{"compound": "(101) tetragonal TlKSe₂ surface", "space_group": "I4/mcm", "system": "13.2 Å slab", "method": "r2SCAN+D3(BJ)-ATM", "ionization potential (IP) [eV]": 5.2}
{"compound": "(112̄0) LiNbO3-type TiMgO₃ surface", "system": "5.1 Å slab", "method": "vdW-DF3-opt1", "ionization potential (IP) [eV]": 6.9}